Within r2SCAN shifted to the HSE06 gap, Cs2PdTeO6 (space group P-3m1) is found to have a long-wavelength index of refraction of 1.94, an electronic part of the relative permittivity (εel) of 3.76, a 589 nm refractive index of 2.01, a long-wavelength refractive-index anisotropy of 0.349, a birefringence at 589 nm of 0.421 and an Abbe value of 16. Ta3RuB7 (space group Cmcm) was studied in r2SCAN, where its unscreened Drude plasma energy equals 4.09 eV, its lowest of the three principal unscreened plasma energies equals 3.72 eV, its plasmonic figure of merit −ε′/ε″ at 633 nm equals 0.19, its total solar absorptance of an opaque surface equals 36 %, its visible transmittance T_vis at a film thickness of 10 nm equals 16 % and its width of the hyperbolic region equals 0.00 eV. K4LiPu3O12 (space group Im-3m) was studied in r2SCAN, where its n-type DOS effective mass equals 1.2 m0, its effective conduction band density of states (300 K) equals 3.1e+19 per cm³, its energy of the next same-spin conduction band above the lowest conduction band equals 0.55 eV, its energy of the opposite-spin conduction band minimum above the CBM equals 0.45 eV, its valence-band hole effective mass equals 4.8 m0 and its density-of-states mass md* for holes equals 3.9 m0. Within r2SCAN+rVV10, RhAuBi6 (space group R-3) is found to have an unscreened Drude plasma energy of 4.39 eV, a lowest of the three principal unscreened plasma energies of 3.68 eV, a ħω of the lowest plasmon of 14.36 eV, a plasmonic figure of merit −ε′/ε″ at 633 nm of 0.64, a total solar absorptance of an opaque surface of 28 % and a visible transmittance T_vis at a film thickness of 10 nm of 18 %. VCr2C (space group Cmcm) was studied in r2SCAN, where its Cr quadrupolar coupling constant CQ (absolute value) equals 6.10 MHz, its highest NQR transition frequency for Cr equals 3.35 MHz, its zz component of the C electric-field-gradient tensor in its principal axis system equals 0.71 ×10²¹ V/m² and its asymmetry parameter of the electric field gradient at C equals 0.37. Within r2SCAN shifted to the HSE06 gap, KLiCdS2 (space group P3m1) is found to have a calculated excess of the optical onset over the energy gap of 0.05 eV, a photon energy at which the direct absorption coefficient reaches 10 μm⁻¹ of 3.82 eV, a direct contribution to the absorption coefficient at 589 nm of 0.00 per μm and an ideal solar cell efficiency η (thickness L = 0.5 μm, direct absorption) of 7.5 %. Cs2ThBr2Cl4 (space group C2/m) was studied in r2SCAN+rVV10, where its energy above hull (E_hull) equals 11 meV per atom, its atomisation energy per atom equals 4.19 eV/atom, its density equals 4.29 g cm⁻³ and its formation energy with SOC equals -2.399 eV/atom. Within r2SCAN, MnRhTiS4 (space group Cm) is found to have an ωp of 1.57 eV, a √⟨v_F²⟩ of 2.55 ×10⁵ m/s, a ρλ of 55.3 ×10⁻¹⁶ Ω m², a minimum plasma energy ħω_p of 0.87 eV, a maximum plasma frequency of 2.05 eV and a ρ0λ along the best axis of 32.0 ×10⁻¹⁶ Ω m². BeSb2O6 (space group P42/mnm) was studied in r2SCAN with spin–orbit coupling, where its valence-band spin-splitting energy equals 0.00 meV, its spin-splitting coefficient αVB equals 0.00 eV Å, its energy separation of the spin-split conduction bands equals 0.00 meV and its conduction-band spin-splitting coefficient α equals 0.00 eV Å. Within r2SCAN, V5P2N (space group Pbam) is found to have a zz component of the P electric-field-gradient tensor in its principal axis system of 2.27 ×10²¹ V/m², an asymmetry parameter of the electric field gradient at P of 0.68, a zz component of the N electric-field-gradient tensor in its principal axis system of -1.42 ×10²¹ V/m², an asymmetry parameter of the electric field gradient at N of 0.57, a N quadrupolar coupling constant CQ (absolute value) of 0.702 MHz and a highest NQR transition frequency for N of 0.626 MHz. Ca2Pt4Zn3 (space group Cmce) was studied in r2SCAN, where its absorptive part of the interband relative permittivity at 3 eV equals 11 and its absorptive part of the interband relative permittivity at 5 eV equals 5.2. Within r2SCAN+U+rVV10, BaCoCl4 (space group I41/amd) is found to have a volume per atom of 31.4 Å³ per atom.